Simulation summary

interstitial H in a non-crystalline In-Al-Zn mixed oxide (In:Al:Zn = 3:1:2 by moles of metal), Fermi level at the conduction band minimum, against ½H2
functional: DFT-r2SCAN
remark: a learned potential made the glass; not checked against measurements
formation energy spread (1σ) over sites at charge +1: 0.21 eV
formation energy standard deviation across sites (charge -1, -1 state restricted to the hydride): 0.26 eV

missing oxygen atom in amorphous In-Ge oxide with an In-to-Ge atomic ratio of 5:1, Fermi level at the conduction band minimum, against ½O2
functional: DD-PBE0
remark: a learned potential made the glass; not checked against measurements
formation energy spread (1σ) over sites at charge +2: 0.69 eV